Calculated properties

- AgHg₂GaTe₄ [I4̄2m]: DFT (r2SCAN) formation enthalpy -0.27 eV atom⁻¹
- HgZnSeS [Cc]: PET-OMAD-S (machine-learned potential) formation enthalpy -0.46 eV atom⁻¹
- YbMn2Sb2 [P-3m1]: hybrid DFT (HSE06) (remark: not the ground state) formation enthalpy -0.62 eV atom⁻¹
- FeGeN₂ [P6₃/mmc]: hybrid DFT (HSE06) formation enthalpy 0.51 eV atom⁻¹
- ZrAs₂O₆F₂ [P3̄m1]: SevenNet-0+D3(BJ) (machine-learned potential) formation enthalpy -2.00 eV atom⁻¹
- CrZrCN [R3m]: MS1 (remark: not the ground state) formation enthalpy -0.77 eV atom⁻¹
- CuC₄N₃ [Ima2]: PET-OMat-S+D3(BJ) (machine-learned potential) formation enthalpy 0.35 eV atom⁻¹
- HfNbMo₂C₄ [Pmm2]: hybrid DFT (HSE06) formation enthalpy -0.35 eV atom⁻¹
- CaCd2ZnTe4 [I-4]: DFT (r2SCAN) formation enthalpy -0.80 eV atom⁻¹
- Sr₂CdAsSb [Cmc2₁]: hybrid DFT (HSE06) formation enthalpy -1.04 eV atom⁻¹
- Cu₂CdTiS₂Se₂ [Fmm2]: MS0 (remark: doubtful: it includes the strain energy of another functional's geometry) formation enthalpy -0.63 eV atom⁻¹
- Ge₄S₂SeTe [C2/m]: PET-OMat-S (machine-learned potential) formation enthalpy -0.15 eV atom⁻¹
- BeZn₂Te₃ [Cmc2₁]: DFT (PBEsol) formation enthalpy -0.38 eV atom⁻¹
- AuRhSe2 [R-3m]: PET-OMAD-S (machine-learned potential) formation enthalpy -0.26 eV atom⁻¹
- Cs5HBr3F [Cm]: DFT (PBEsol) formation enthalpy -1.68 eV atom⁻¹
- K₂OsO₂Cl₄ [I4/mmm]: DFT (PBEsol) formation enthalpy -1.31 eV atom⁻¹